Computed values

| Formula | Symmetry | Method | Total magnetic moment per atom [Bohr magnetons per atom] |
|---|---|---|---|
| hexagonal BaAcAl4 | #191 | r2SCAN meta-GGA | 0.0 |
| rhombohedral La2Th4Tc9Os3 | #166 | DFT (PBE) | 0.0 |
| Mn2FeNbO6 | R3 | r²SCAN+U | 0.0 |
| orthorhombic BaMo2As2 | #63 | r2SCAN meta-GGA | 0.0 |